Computed values

At the r2SCAN+rVV10 level, a freestanding (011)-oriented HfO₂ thin film 12 cation layers thick, cut from the ferroelectric orthorhombic Pca2_1 phase (c as polar axis, positive polar surface functionalized with OH⁻ and negative one with H⁺, areal density 1 per 37 Å² each) (remark: not checked against measurements) shows a mean bond length of O bound to 2 cations (at the polarization's negative face) of 2.05 Å, a mean Bader charge of O bound to 2 cations (at the polarization's negative face) of -1.31 e, a mean bond length of O bound to 3 cations (at the polarization's negative face) of 2.11 Å, a mean Bader charge of O bound to 3 cations (at the polarization's negative face) of -1.31 e, a mean bond length of OH bound to 2 cations (at the polarization's negative face) of 2.19 Å and a mean Bader charge of OH bound to 2 cations (at the polarization's negative face) of -0.71 e. According to r2SCAN+rVV10, a free-standing (010) slab of antipolar orthorhombic (Pbca) Hf₀.₅Zr₀.₅O₂ with 6 cation layers (bare slab with cations ordered in alternating Hf and Zr planes, Miller indices for a 10.0 × 5.2 × 5.1 Å cell) (remark: not checked against measurements) has a mean bond length of O bound to 2 cations (at the face with the lower vacuum level) of 1.98 Å, a mean Bader charge of O bound to 2 cations (at the face with the lower vacuum level) of -1.24 e, a mean bond length of O bound to 3 cations (at the face with the lower vacuum level) of 2.14 Å and a mean Bader charge of O bound to 3 cations (at the face with the lower vacuum level) of -1.34 e.